First-principles data

We ran GGA-PBE on a (11-20) slab of Be2CaCS (P3m1) (6.9 Å film) and found that its EA is 1.54 eV.

We ran HSE06@PBE on a (001) slab of rock-salt SrO (Fm-3m) (15.4 Å film) and found that its EA is 1.00 eV. As measured, SrO (Fm-3m) has an electron affinity of 1 eV.

We ran GGA-PBE on a (001) slab of SrLiSbS3 (P21/c) (12.1 Å film) and found that its EA is 3.17 eV.

We ran GGA-PBEsol on a 2D slab of GaSe and found that its EA is 3.79 eV.

When the (100) surface of stishovite (SiO2) (P42/mnm) (6.3 Å film) is calculated with GGA-PBEsol, the EA is 4.18 eV. Experimentally, SiO2 (amorphous) has an electron affinity of 0.9 eV (300 K, approximate).

We ran HSE03 on a neutral Al vacancy (next to 1 Al and 3 S) in a sheet of Al2SeS (36-atom cell) (remark: doubtful) and found that its EA is 5.76 eV.

We ran HSE06 hybrid DFT on the (11-20) surface of Al2NP (P3m1) (10.5 Å film) and found that its EA is 3.62 eV.

We ran r2SCAN meta-GGA on substitutional Si on the Ga site (SiGa) in a sheet of GaTeCl (1 in 12) (remark: doubtful) and found that its EA is 4.61 eV.